H_i in a-InGaZnO4 (quench rate 270 K/ps), N = 168 atoms, sample 6; r2SCAN + transition-state theory (remark: a learned potential made the glass; the activation energy is too high, to judge by measurements); log10 of the defect's diffusivity in cm²/s (at 300 °C, Fermi level at the conduction band minimum, with trapping at charge -1): -13.2